Calculated properties

Compound & Space group & System & Theory & Result \\
\hline
NaMgAsO₄ & I4̄, #82 & external pressure of 20 GPa & optB88-vdW & lowest optical phonon frequency at Γ (imaginary shown as negative) 211.3 cm^-1 \\
Sc₂YAlN₄ & P3m1, #156 & - & r2SCAN & lowest optical phonon frequency at Γ (imaginary shown as negative) 130.0 cm^-1; average high-frequency dielectric constant 6.069; mean long-wavelength refractive index 2.464 \\